{"compound": "otherwise hydrogen-terminated Ge(001) 2x1 surface", "system": "reaction SiCl4(g) → SiCl3* + Cl* (dissociative adsorption) at the two atoms of one dimer (bare Ge and bare Ge), 2.56 nm² cell", "method": "rev-vdW-DF2//r2SCAN+rVV10", "remark": "r2SCAN+rVV10 missed its lab check on barriers", "energy barrier measured from the adsorbed state [eV]": 0.51, "E_TS relative to separated reactants [eV]": 0.11, "E_a,rev [eV]": 1.60, "overall kinetic barrier (largest cumulative energy climb between any state and a later one) [eV]": 0.51}